Task: estimate the BLYP result for Ru3Co2RhAl6 (space group Cmmm).
Answer: density of states within about 0.4 eV of the Fermi energy 0.619 states/eV per atom and mixing energy relative to RuCoAl₂ and RuRhAl₂ in the P4/mmm structure 7.530 meV per atom

Task: estimate the HSEsol result for a substitutional zirconium impurity at the tungsten site (Zr_W) in Mn₄WNb (space group No. 216) (1 of 4 replaced).
Answer: density of states within about 0.4 eV of the Fermi energy 0.568 states/eV per atom, spin polarization near the Fermi level 45.11 % and largest single-site spin moment (m_max) 3.774 μ_B

Task: estimate the PBEsol result for ZrInN2 (space group P4/nmm).
Answer: density of states within about 0.4 eV of the Fermi energy 0.188 states/eV per atom

Task: estimate the r2SCAN result for a neutral vacancy on the silver sublattice (V_Ag) in Ag₂MgBa₂ (space group No. 127) (30-atom supercell).
Answer: density of states within about 0.4 eV of the Fermi energy 0.739 states/eV per atom

Task: estimate the LDA result for a substitutional indium impurity at the aluminum site (In_Al) (next to 6 Ca and 3 Mg) in AlMgCa (space group No. 189) (1 of 9 replaced).
Answer: density of states within about 0.4 eV of the Fermi energy 0.519 states/eV per atom

Task: estimate the HISS result for Ga₄Pd₃PtSr₂ (space group No. 115).
Answer: density of states within about 0.4 eV of the Fermi energy 0.395 states/eV per atom

Task: estimate the r2SCAN+SOC result for a substitutional potassium impurity at the cesium site (K_Cs) in TcCs₂F₆ (space group No. 164) (x_K = 25%).
Answer: density of states within about 0.4 eV of the Fermi energy 0.890 states/eV per atom

Task: estimate the PBEsol result for TiV₂O₅ (space group No. 63).
Answer: density of states within about 0.4 eV of the Fermi energy 0.676 states/eV per atom, spin polarization near the Fermi level 91.21 % and largest single-site spin moment (m_max) 1.438 μ_B